First-principles data

compound; space group; system; functional; theoretical energy gap [eV]
Ta4Ga2CN; P-3m1; on the lattice of Ta4Al2CN; HSE06; 0.00